Q: What does hybrid DFT (HSE06) give for the complex formed by substitutional O on the N site and substitutional Sc on the Al site in AlN (charge 0, spin 1/2, about C1 symmetry, nucleus: Al with 4 N at 1.87 to 1.90 Å, 5.28 Å from the atom with the most spin) (remark: the isotropic part lacks core polarization)?
A: The a_iso(²⁷Al) is 29.5 MHz and the axial part b of the aluminum-27 hyperfine interaction (A∥ = A_iso + 2b) is 1.47 MHz.

Q: What does r²SCAN on HSE06 geometries give for substitutional vanadium on the Al site in α-Al2O3 (charge -1, spin 3/2, about C3 symmetry, nucleus: Al with 6 O at 1.80 to 2.00 Å, 3.23 Å from the atom with the most spin, mean of 3 alike) (remark: the isotropic part lacks core polarization)?
A: The a_iso(²⁷Al) is 4.00 MHz and the axial part b of the aluminum-27 hyperfine interaction (A∥ = A_iso + 2b) is 0.60 MHz.